First-principles data

Formula  Case  Method  Remark  Result
single Cr atom on free-standing ML 1H-WS2 with a pair of nearest-neighbour vacant S columns  -  RPBE on r²SCAN+rVV10 geometries  not checked against measurements; a lower path may be missing; assumes that the spin changes freely  barrier to pass through the sheet from where it lands 2.19 eV
single Ru atom on unsupported single-vacancy (SV) graphene, one C removed and the 3 vacancy-edge atoms exchanged for N  -  RPBE on r²SCAN+rVV10 geometries  not checked against measurements  barrier to pass through the sheet from where it lands 3.12 eV
isolated iron atom on a free-standing hexagonal BN monolayer with a divacancy  -  r²SCAN+rVV10  not checked against measurements; leaving the opening costs more  barrier to pass through the sheet from where it lands 0.16 eV
one Pt atom on defect-free freestanding single-layer 1T-TiS2  -  HSE06+rVV10 on r²SCAN+rVV10 geometries  not checked against measurements  barrier to pass through the sheet from where it lands 1.94 eV
Ti adatom on free-standing graphene with a 21.8° tilt grain boundary of pentagon-heptagon pairs  -  r²SCAN+rVV10  not checked against measurements; assumes that the spin changes freely  barrier to pass through the sheet from where it lands 4.61 eV
one W adatom on free-standing monolayer 1H-MoS2 with one Mo replaced by Nb  -  r²SCAN+rVV10  not checked against measurements; the path crosses beside the opening; a trap on the path costs more to leave; assumes that the spin changes freely  barrier to pass through the sheet from where it lands 1.63 eV
one Cl atom on free-standing monolayer h-BN with a divacancy  -  RPBE-D3(0) on r²SCAN+rVV10 geometries  r2SCAN+rVV10 missed the one such barrier measured; bonds of the sheet break open; only between two bound sites, not for getting free; leaving the opening costs more; partly strain, at r2SCAN+rVV10's lattice constant  barrier to pass through the sheet from where it lands 1.01 eV
one Sn atom on free-standing monolayer 1H-MoTe2 with two Te vacancies, one in each face and as close as they can be  -  HSE06+rVV10 on r²SCAN+rVV10 geometries  not checked against measurements; leaving the opening costs more  barrier to pass through the sheet from where it lands 0.41 eV
one Ir atom on free-standing monolayer 1H-MoSe2 with two neighbouring empty Se columns  -  r²SCAN+rVV10  not checked against measurements; leaving the opening costs more  barrier to pass through the sheet from where it lands 0.58 eV
one lithium atom on an unsupported InSe monolayer with one selenium vacancy on the upper side  -  HSE06+rVV10 on r²SCAN+rVV10 geometries  not checked against measurements  barrier to pass through the sheet from where it lands (from above) 1.15 eV; barrier to pass through the sheet from where it lands (from below) 1.17 eV
one Mn atom on free-standing pristine monolayer 1T-HfS2  -  HSE06+rVV10 on r²SCAN+rVV10 geometries  not checked against measurements  barrier to pass through the sheet from where it lands 3.17 eV
isolated Ru atom on defective free-standing ML 1H-WS2 (one V_S, upper S sublayer)  -  HSE06+rVV10 on r²SCAN+rVV10 geometries  not checked against measurements  barrier to pass through the sheet from where it lands (from above) 5.25 eV; barrier to pass through the sheet from where it lands (from below) 2.84 eV
single W atom on unsupported 1H-phase MoSe2 monolayer with one substitutional O at an upper-face Se site  -  rev-vdW-DF2 on r²SCAN+rVV10 geometries  not checked against measurements; the top is a crossing of two electronic states; a trap on the path costs more to leave; from below, a trap on the path costs more to leave; this method shows no barrier at that structure  barrier to pass through the sheet from where it lands (from below) -0.02 eV
one Ir atom on defect-free freestanding single-layer 1T-ZrS2  -  RPBE on r²SCAN+rVV10 geometries  not checked against measurements; may not be converged  barrier to pass through the sheet from where it lands 1.77 eV
In/1T-PtSe2 monolayer with one upper-face Se monovacancy (one In atom, no substrate)  -  rev-vdW-DF2 on r²SCAN+rVV10 geometries  not checked against measurements; may not be converged; the highest hop lies on one face, not in the crossing  barrier to pass through the sheet from where it lands (from above) 1.47 eV; barrier to pass through the sheet from where it lands (from below) 0.85 eV; barrier to pass through the sheet from its deepest site 1.29 eV
one Sb atom on free-standing graphene with a trivacancy  -  HSE06+rVV10 on r²SCAN+rVV10 geometries  not checked against measurements; leaving the opening costs more  barrier to pass through the sheet from where it lands 1.61 eV
Cr/1T-TiS2 monolayer with one upper-face S monovacancy (one Cr atom, no substrate)  -  RPBE on r²SCAN+rVV10 geometries  not checked against measurements; assumes that the spin changes freely  barrier to pass through the sheet from where it lands (from above) 1.12 eV; barrier to pass through the sheet from where it lands (from below) 1.61 eV
one Au atom on defect-free freestanding single-layer 1T-ZrS2  -  RPBE on r²SCAN+rVV10 geometries  not checked against measurements  barrier to pass through the sheet from where it lands 2.16 eV
one Ag atom adsorbed on 4% biaxially tensile-strained free-standing pristine monolayer 1H-MoS2  -  r²SCAN+rVV10  not checked against measurements  barrier to pass through the sheet from where it lands 3.44 eV
individual Si atom on a suspended single-layer h-BN membrane with an isolated nitrogen monovacancy  the relaxed defect's two sides differ, and one is called the upper  rev-vdW-DF2 on r²SCAN+rVV10 geometries  r2SCAN+rVV10 missed the one such barrier measured; only between two bound sites, not for getting free; leaving the opening costs more; partly strain, at r2SCAN+rVV10's lattice constant  barrier to pass through the sheet from where it lands (from above) 2.74 eV; barrier to pass through the sheet from where it lands (from below) 2.73 eV
one Sb atom on a perfect, vacancy-free 1H-MoSe2 ML sheet (freestanding)  -  r²SCAN+rVV10  not checked against measurements; assumes that the spin changes freely  barrier to pass through the sheet from where it lands 4.60 eV
one Ga adatom on free-standing monolayer 1H-MoS2 with one Mo replaced by Nb  -  HSE06+rVV10 on r²SCAN+rVV10 geometries  not checked against measurements  barrier to pass through the sheet from where it lands 5.93 eV
single Rh adatom on free-standing pristine monolayer h-BN under 4% biaxial tensile strain  -  HSE06+rVV10 on r²SCAN+rVV10 geometries  not checked against measurements  barrier to pass through the sheet from where it lands 5.18 eV
isolated Cr atom on defective free-standing ML 1H-TaS2 (one V_S, upper S sublayer)  -  RPBE on rev-vdW-DF2 geometries  not checked against measurements; a trap on the path costs more to leave; assumes that the spin changes freely  barrier to pass through the sheet from where it lands (from above) 2.00 eV; barrier to pass through the sheet from where it lands (from below) 2.24 eV